formula	case	functional	remark	¹⁷O C_Q [MHz]	η<sub>Q</sub>
amorphous InGaZnO<sub>4</sub>	O atom (bonded to 2 In and 1 Ga; to 3 In and 1 Ga without the defect; 2.63 Å from the defect) at an O vacancy holding one H (charge +1; as H on metal; the missing O was bonded to 1 In, 2 Ga and 1 Zn; nearest metals Ga at 1.8 Å, Zn at 2.1 Å, In at 2.3 Å, Ga at 2.3 Å and Ga at 3.4 Å)	DFT (r2SCAN)	such values missed their lab check; a learned potential made the glass; the sign means little, as η is near 1	4.83	0.96